With rSCAN, we obtain for TiSn₃C₄ in P3m1 a harmonic mean of the directional hole effective masses of 0.438 m_e.
Calculations on Al₅P₄As in Imm2 with r2SCAN meta-GGA yield a bulk modulus K of 88 GPa.
With DFT (PBEsol), we obtain for Nb₂WB₆ in R3̄m (with the lattice vectors of Mo₂WB₆) an electronic DOS in a window of about ±0.2 eV centered on the Fermi energy of 0.390 states/eV per atom.
Calculations on TiNiCuAl in P6̄m2 with SevenNet-l3i5 (machine-learned potential) yield a volume of 13.8 Å³ per atom.
Calculations on Cs₂BiOF₅ in I4mm with DFT-LDA yield a volume of 20.5 Å³ per atom.
Calculations on IrIn₂ in C2/m (+4.5% (001) biaxial strain) with HSE06 hybrid DFT yield a volume of 20.7 Å³ per atom.
With r2SCAN+rVV10, we obtain for Mo₃S₄Se₂ in Cm a volume of 19.6 Å³ per atom.
Calculations on 2H delafossite AuAlO₂ with HSE06 hybrid DFT yield a volume of 11.1 Å³ per atom.
With r2SCAN meta-GGA, we obtain for MnNi in Pmma (with the lattice vectors of MnPt) an electronic DOS in a window of about ±0.4 eV centered on the Fermi energy of 0.639 states/eV per atom, a largest normal-mode wavenumber at the simulation cell's Brillouin-zone center of 194.7 cm-1 and a maximum site-projected spin moment of 4.186 Bohr magnetons.
With HSE06 hybrid DFT, we obtain for NbV₃C₄ in Pm3̄m an electronic DOS in a window of about ±0.2 eV centered on the Fermi energy of 0.404 states/eV per atom, a polycrystalline shear modulus in the Voigt-Reuss-Hill approximation of 250.5 GPa, an aggregate Young's modulus Y (VRH) of 601.5 GPa, an elastic tensor component C11 of 712.4 GPa, an elastic tensor component C12 of 146.0 GPa and an elastic tensor component C44 of 230.9 GPa.
With MACE-MPA-0 (machine-learned potential), we obtain for MgHgZn₂S₄ in R3m a volume of 22.6 Å³ per atom.
With DFT (PBEsol), we obtain for YZr₂N₃ in P3̄m1 an elastic tensor component C33 of 422.8 GPa, an elastic tensor component C44 of 176.9 GPa, a Poisson's ratio from the Hill-averaged bulk and shear moduli of 0.227, a longitudinal sound velocity vl (polycrystalline) of 8.000 km s⁻¹, a shear sound speed (polycrystalline) of 4.754 km s⁻¹ and a Debye temperature (elastic) of 675.7 K.
Calculations on BaSrZnAg in F-43m with MS2 yield a volume of 31.4 Å³ per atom.
With revM06, we obtain for SrSc₂O₄ in Fd3̄m a computed Eg of 7.29 eV.
Calculations on Ba2GaSi in Amm2 with SevenNet-0 (machine-learned potential) yield a softest optical mode frequency at q = 0 (negative if unstable) of 39.94 cm-1.
Calculations on Li₂HgSiS₃Se in Cm with B1WC yield a computed direct band gap of 2.833 eV.